First-principles data

## InAlAsP (space group P3m1)
PET-MAD-S 1.6 (machine-learned potential) results
mean atomic volume: 24.3 Å^3/atom